DFT results

m-hafnium oxide, C-Si pair (C(O)–Si(Hf)), 4-coordinate O site, mean O–Hf bond length 2.20 Å, spin-only moments 1 μB (charge -1) and 0 μB (charge -2) / HSE06 (remark: one charge is never the lowest (negative U)) / mass-weighted displacement ΔQ between the charge states (-1/-2): 2.59 amu^½ Å / largest displacement of an atom between the charge states (-1/-2): 0.12 Å
GaAs (gallium arsenide), Rh interstitial (Rh(i)), M_tot = 2 μ_B at q = +1, M_tot = 1 μ_B at q = 0 / HISS / mass-weighted displacement ΔQ between the charge states (+1/0): 3.28 amu^½ Å / largest displacement of an atom between the charge states (+1/0): 0.18 Å
4H-SiC in P63mc, vanadium (V, which isn't a vacancy) on Si's site next to interstitial H, on the quasi-cubic site of Si, net spin 1 μB at charge +1 and 2 μB at charge 0 / r2SCAN / mass-weighted displacement ΔQ between the charge states (+1/0): 1.91 amu^½ Å / largest displacement of an atom between the charge states (+1/0): 0.29 Å
wurtzite AlN in P63mc, Mg on Al's site next to interstitial H, net spin 1 μB at charge +1 and 0 μB at charge 0 / HISS / mass-weighted displacement ΔQ between the charge states (+1/0): 1.42 amu^½ Å / largest displacement of an atom between the charge states (+1/0): 0.19 Å
α-quartz silica in P3221, C-F pair (C(Si)–F(i)), M_tot = 0 μ_B at q = +1, M_tot = 1 μ_B at q = 0 / r2SCAN (remark: the same atoms are lower as another defect; it has rearranged away from the named sites) / mass-weighted displacement ΔQ between the charge states (+1/0): 11.56 amu^½ Å / largest displacement of an atom between the charge states (+1/0): 1.53 Å